DFT-r2SCAN gives tetragonal CaSc3SiAs (space group P4/nmm, no. 129) (remark: the magnetic order is undecided) a net spin moment of 0.23 μB/atom.
r2SCAN+U predicts that Sr3Ti2O7 (space group Pmm2) has a net spin moment of 0.00 μB/atom.
DFT-r2SCAN predicts that cubic NiZnAs (space group F-43m, no. 216) has a net spin moment of 0.00 μB/atom.
DFT-r2SCAN gives tetragonal Be2SnSiN4 (space group I-4, no. 82) a net spin moment of 0.00 μB/atom.
DFT-r2SCAN predicts that TiRuIrAl (space group Pmma) has a net spin moment of 0.00 μB/atom.
DFT-PBEsol gives tetragonal Ba2Sb (space group I4/mmm, no. 139) a net spin moment of 0.00 μB/atom.
DFT-r2SCAN predicts that orthorhombic ScCu (space group Pnma, no. 62) has a net spin moment of 0.00 μB/atom.
DFT-HSE06 gives trigonal HoCuZn2O4 (space group P-3m1, no. 164) (remark: 4f moments left out) a net spin moment of 0.00 μB/atom.
DFT-r2SCAN predicts that rhombohedral MgPt (space group R-3m, no. 166) has a net spin moment of 0.00 μB/atom.
DFT-r2SCAN predicts that KSrCaNClF (space group P3m1) has a net spin moment of 0.00 μB/atom.
DFT-r2SCAN predicts that tetragonal CaPbV2O8 (space group I-4m2, no. 119) has a net spin moment of 0.00 μB/atom.
DFT-r2SCAN gives triclinic La16Au23Al7SiI (space group P1, no. 1) a net spin moment of 0.00 μB/atom.